Simulation summary

## Ba2RhO4 (space group I41/acd)
r2SCAN results
elastic constant (C66): 54.1 GPa

## trigonal Cd2PbAs2 (space group P-3m1, #164)
r²SCAN+rVV10 results
states at Fermi level with spin-orbit coupling: 0.014 per eV per atom

## triclinic ZnAl2TeSe3 (space group P1, #1)
r²SCAN+rVV10 results
rms displacement along one axis at 298 K (Zn): 0.116 Å
rms displacement along one axis at 298 K (Al): 0.102 Å
rms displacement along one axis at 298 K (Te): 0.100 Å
rms displacement along one axis at 298 K (Se): 0.102 Å

## orthorhombic Ba8SrIn2 (space group Imm2, #44)
r2SCAN results
quadrupole coupling size (In): 85.8 MHz
highest NQR line (In): 14.3 MHz

## tetragonal BaCu2O2 (space group I41/amd, #141), Ba_Cu defect
r²SCAN with HSE06 band edges results
remark: further charges may be stable
transition level above valence band (+1/0): 2.56 eV
transition level below conduction band (+1/0): 0.02 eV

## orthorhombic WCr2Pt8 (space group Immm, #71)
r2SCAN results
field gradient's asymmetry (W): 0.06
field gradient's asymmetry (Cr): 0.75

## monoclinic ordered Zr0.5Ti0.5O2 (space group P2/c, #13), Nb_Ti defect, defect formation energy minimized over growth conditions
r²SCAN with HSE06 band edges results
remark: further charges may be stable
formation energy with Fermi level in mid gap: -0.99 eV

## I41md NbAs(001) on Pnma GeS(100)
r²SCAN+rVV10 results
interface dipole: 0.69 eV

## AuSc4SeS2 (space group P2/m), 197Au Mössbauer spectrum
r2SCAN results
quadrupole splitting (Au): -2.63 mm/s
field gradient Vzz (Au): -23.2 ×10²¹ V/m²
field gradient's asymmetry (Au): 0.65

## orthorhombic CrNiP (space group Pnma, #62)
r²SCAN + spin-orbit coupling results
magnetic anisotropy constant: 0.028 MJ/m³
magnetic anisotropy energy: 0.0063 meV per magnetic atom
magnetic anisotropy field: 0.072 T
magnetic hardness parameter: 0.19
bound on the energy product: 53 kJ/m³

## cubic PbSe(100)/tetragonal RbN3(001) heterojunction
r²SCAN+rVV10 with HSE06 band edges results
remark: this method missed its lab check
conduction offset (film less substrate): -2.74 eV

## monoclinic CsFe2PdCl8 (space group C2/m, #12)
r²SCAN+U+rVV10 shifted to the HSE06 gap results
direct absorption at 589 nm: 15 per μm

## monoclinic SrAg2SnSe2S2 (space group C2, #5)
r²SCAN+rVV10 results
rms displacement at 298 K (Sn, a): 0.107 Å
rms displacement at 298 K (Sn, b): 0.114 Å
rms displacement at 298 K (Sn, c): 0.103 Å
rms displacement at 298 K (Se, a): 0.120 Å
rms displacement at 298 K (Se, b): 0.120 Å
rms displacement at 298 K (Se, c): 0.115 Å

## Pd(SO4)2 (space group C2/m), at 600 K
r²SCAN+rVV10 results
four phonon percent of heat carrying phonons scattering: 17
tunnelling percent of conductivity: 9

## Nd(OH)2Cl (space group P21/m)
r2SCAN results
hole polaron mass: 4.6 m_e

## monoclinic Ni8RhIr2 (space group C2/m, #12)
r²SCAN + spin-orbit coupling results
orbital moments (spins along [0.63 0 1], Rh): 0.056 μB
orbital moments (spins along [0.63 0 1], Ir): 0.098 μB
orbital moments (spins along b, Rh): 0.058 μB
orbital moments (spins along b, Ir): 0.102 μB

## rhombohedral BTO, La_Ba defect, defect formation energy minimized over growth conditions
r²SCAN with HSE06 band edges results
remark: further charges may be stable
formation energy with Fermi level at valence band top (charge +1): -3.38 eV

## monoclinic In2HfS3 (space group P21/m, #11)
HSE06 + spin-orbit coupling results
undoped conductivity over relaxation time (third, 900 K): 1.0 ×10¹⁸ per Ω m s

## Ta2Ir2AlSb (space group I-42d)
r2SCAN results
field gradient Vzz (Ir): -16.5 ×10²¹ V/m²
field gradient's asymmetry (Ir): 0.82

## cubic HoRh(110) contact on orthorhombic TlI(010)
r²SCAN+rVV10 with HSE06 band edges results
remark: this method failed a lab check: a barrier's change between two metals on one substrate; 4f levels left out
electron barrier: 0.36 eV

## orthorhombic Sc2Pd5Au (space group Pbam, #55)
r2SCAN results
field gradient Vzz (Au): -15.7 ×10²¹ V/m²
field gradient's asymmetry (Au): 0.02
quadrupole coupling size (Au): 207 MHz
highest NQR line (Au): 104 MHz

## MgFeCo2C (space group C2/m)
r²SCAN + spin-orbit coupling results
magnetic anisotropy constant: 0.36 MJ/m³
magnetic anisotropy energy: 0.042 meV per magnetic atom

## monoclinic LaOsN3 (space group P21/c, #14)
r2SCAN results
field gradient Vzz (Os): 27.0 ×10²¹ V/m²
field gradient's asymmetry (Os): 0.34

## orthorhombic NiCuAuZn (space group Pmmm, #47)
r2SCAN results
field gradient Vzz (Au): 14.4 ×10²¹ V/m²
field gradient's asymmetry (Au): 0.71
quadrupole coupling size (Au): 191 MHz
highest NQR line (Au): 103 MHz

## monoclinic CaGe4O9 (space group C2, #5)
r2SCAN results
rms displacement at 298 K (O, a): 0.091 Å
rms displacement at 298 K (O, b): 0.083 Å
rms displacement at 298 K (O, c): 0.088 Å

## K2Pb(SO4)2 (space group R-3m), V on Pb's site
r²SCAN with HSE06 band edges results
remark: further charges may be stable
transition level above valence band (+3/+2): 0.49 eV

## monoclinic BaP2O6 (barium metaphosphate) (space group P21/c, #14), T = 300 K
r2SCAN results
lattice thermal conductivity: 1.4 W/(m K)
isotopically pure lattice thermal conductivity: 1.4 W/(m K)
lattice thermal conductivity in 100 nm grains: 1.2 W/(m K)
lattice thermal diffusivity: 0.71 mm²/s
heat capacity weighted anharmonic linewidth percent of frequency: 2.3

## triclinic C28H24N2O4S4 (space group P-1, #2)
r²SCAN+rVV10 shifted to the HSE06 gap results
refractive index at 589 nm: 1.49

## tetragonal Ti5Fe4Cu (space group P4/mmm, #123)
r²SCAN + spin-orbit coupling results
magnetic anisotropy constant: -0.036 MJ/m³
magnetic anisotropy energy: -0.0074 meV per magnetic atom

## monoclinic CaMg3Zn3 (space group P21/m, #11)
r2SCAN results
electrons outside the atoms per formula unit: 0.10

## monoclinic NaCu2(SeO4)2(OH)2 (space group C2/m, #12)
r2SCAN results
effective density of valence states at 300 K: 7.7e+19 per cm³
distance to the next valence band of its spin: 0.61 eV
distance to the valence top of the other spin: 0.19 eV

## orthorhombic NaLiHgBr4 (space group Imma, #74)
r²SCAN+rVV10 results
field gradient Vzz (Hg): 2.82 ×10²¹ V/m²
field gradient's asymmetry (Hg): 0.24
quadrupole coupling size (Hg): 26.4 MHz
highest NQR line (Hg): 13.3 MHz